inverse Heusler Cr₂CoAl(110), 6.1 Å film by DFT-PBE (remark: doubtful) -> workfunction 4.69 eV
monoclinic Hf₃ZrSe₂S₂Te₄ in Cm by DFT-PBE -> near-Fermi-level density of states (DOS, window half-width ≈ 0.4 eV) 0.214 states/eV per atom
cobalt, (10-10)-oriented film, about 11 Å thick by DFT-PBE -> workfunction 4.71 eV
tetragonal Sc₃InAlN₅(110) in I4mm, 6.7 Å film by DFT-PBE (remark: doubtful: it includes the strain energy of another functional's geometry) -> surface energy σ 0.86 J/m²
monoclinic YSc₂InN₄ in P2/m by DFT-PBEsol (remark: doubtful) -> average high-frequency dielectric constant 10.44, n_∞ (orientational average) 3.231
trigonal Cr₃NiSb₄ in P-3m1, substitutional As impurity at the Sb site (AsSb) (next to 6 Cr), 6.25% As by DFT (LDA) -> near-Fermi-level density of states (DOS, window half-width ≈ 0.4 eV) 0.711 states/eV per atom, electron spin polarization in an energy window around E_F -0.20 %, cell spin magnetic moment 31.72 μB, largest on-site spin moment 2.854 μB
β-nickel(II) sulfide, neutral Ni on the S site (NiS), 30-atom cell by DFT-PBEsol -> average outward displacement of the defect's nearest neighbors -0.018 angstrom, largest atomic shift in the host crystal 0.389 angstrom
rhombohedral In₃BiAlSb₃ in R3m, substitutional Ge impurity at the Al site (GeAl), 1 in 4 by DFT-PBE -> substitutional energy 0.75 eV